Simulation summary

Within r2SCAN+D3(BJ), VTeS (space group P2/m, #10) (without spin polarization) is found to have a lattice constant a of 5.779 Å, a lattice constant b of 3.339 Å, a lattice constant c of 6.549 Å, a density of 5.584 g/cm³ and a mean distance to the nearest neighbour of 2.450 Å. Within r²SCAN, the palladium lead iodide PdPbI$_{6}$ (space group R$\bar{3}$m, #166) (-0.75% (0001) biaxial strain) is found to have a lattice constant a of 12.26 Å, a lattice constant c of 7.785 Å, a density of 5.285 g/cm³, a mean distance to the nearest neighbour of 2.796 Å, a shortest distance from I to its first shell of neighbours of 2.732 Å and a longest distance from I to its first shell of neighbours of 2.732 Å.